DFT results

With DFT-r2SCAN, we obtain for Rh-site Ta in B2 InRh (x_Ta = 12.5%) a unit cell dimension a of 3.231 Å, an avg. dopant–NN distance (8 neighbors) of 2.845 Å and a ΔV/V (per-atom volumes) of 2.498 %.

With DFT-r2SCAN, we obtain for rhombohedral ordered Hg0.4Zn0.6Se0.8Te0.2 (space group R3m) a unit cell dimension a of 4.208 Å and a length of lattice vector c of 51.93 Å.